Q: What does HSE06 give for zinc blende ZnSe?
A: The calculated least direct gap is 2.47 eV and the calculated band gap with spin-orbit coupling is 2.33 eV.
In the lab, it shows a band gap of 2.67 eV (300 K, direct) and a band gap of 2.69 eV (direct).

Q: What does HSE06 give for Cs$_2$Ge$_{16}$Li$_4$P$_{24}$Si$_8$Sr (P4/m, #83)?
A: The calculated least direct gap is 2.06 eV.

Task: estimate the HSE06 result for Na2CuVS4 (Fddd).
Answer: calculated least direct gap 2.21 eV

Task: estimate the HSE06 result for O$_5$Sb$_2$Si (P2$_1$/c, #14).
Answer: calculated least direct gap 4.32 eV and calculated band gap with spin-orbit coupling 4.18 eV